Calculated properties

compound & space group & measured & functional & result \\
\hline
cubic ZnO$_{2}$ (zinc peroxide) & No. 205 & density = 5.5 g/cm³ (298 K) & r²SCAN & crystal density 5.59 g/cm^3; decomposition energy (negative if stable) 213 meV atom⁻¹; E$_{coh}$ per atom 3.27 eV per atom \\
tetragonal MoThLi$_{2}$N$_{4}$ & No. 121 & - & r²SCAN & crystal density 6.82 g/cm^3; E$_{coh}$ per atom 5.33 eV per atom \\
triclinic WSrN$_{3}$ & No. 1 & - & PBEsol & crystal density 7.40 g/cm^3 \\
hexagonal YbF$_{2}$ (ytterbium(II) fluoride) & No. 189 & YbF2 (cubic, Fm-3m): density = 7.985 g/cm³ & r²SCAN & crystal density 9.15 g/cm^3; decomposition energy (negative if stable) 22 meV atom⁻¹; E$_{coh}$ per atom 5.26 eV per atom; electronic density of states at the Fermi level N(E$_{F}$) 0.26 per eV per atom \\
PbSb2O6-type strontium metaantimonate & No. 162 & - & r2SCAN+rVV10 & crystal density 5.49 g/cm^3; decomposition energy (negative if stable) -86 meV atom⁻¹; E$_{coh}$ per atom 4.87 eV per atom \\
tetragonal Mn$_{2}$Ba$_{2}$OSe$_{2}$F$_{2}$ & No. 139 & - & r²SCAN & crystal density 5.54 g/cm^3; decomposition energy (negative if stable) -14 meV atom⁻¹; E$_{coh}$ per atom 4.82 eV per atom \\
tetragonal AuPtLi$_{2}$ & No. 139 & - & PBEsol & crystal density 12.20 g/cm^3; electronic density of states at the Fermi level N(E$_{F}$) 0.27 per eV per atom \\
rhombohedral La$_{2}$ON & No. 166 & - & r2SCAN+rVV10 & crystal density 7.26 g/cm^3; decomposition energy (negative if stable) -12 meV atom⁻¹; E$_{coh}$ per atom 6.47 eV per atom; electronic density of states at the Fermi level N(E$_{F}$) 0.29 per eV per atom \\
2H-tungsten diselenide & - & density = 9.35 g/cm³ (2H) & rev-vdW-DF2 & crystal density 9.18 g/cm^3; decomposition energy (negative if stable) -551 meV atom⁻¹ \\
trigonal CeCs$_{2}$Br$_{6}$ & No. 164 & - & r2SCAN+rVV10 & crystal density 4.47 g/cm^3; decomposition energy (negative if stable) -56 meV atom⁻¹; E$_{coh}$ per atom 3.63 eV per atom \\
Li3VO4 & Pmn21 & - & r2SCAN+rVV10 & crystal density 2.73 g/cm^3; decomposition energy (negative if stable) -151 meV atom⁻¹; E$_{coh}$ per atom 5.22 eV per atom \\
CaLa4ON4 & R3m & - & r2SCAN+rVV10 & crystal density 6.25 g/cm^3; decomposition energy (negative if stable) 39 meV atom⁻¹; E$_{coh}$ per atom 6.01 eV per atom \\